Computed values

DD-PBE0 on HSE06 geometries run on alpha-quartz SiO2 (P3_221), substitutional chromium impurity at the silicon site, charge -2, spin 2, about C2 symmetry, nucleus: O with 1 Si at 1.55 Å and 1 Cr at 1.97 Å, 1.97 Å from the atom with the most spin, mean of 2 alike finished: isotropic ¹⁷O hyperfine coupling a = -0.94 MHz, axial ¹⁷O hyperfine coupling b (A∥ = a + 2b) = -0.82 MHz, quadrupole coupling eQVzz/h of ¹⁷O = -2.43 MHz, net spin on the atom (in its Voronoi cell) = 0.059 electrons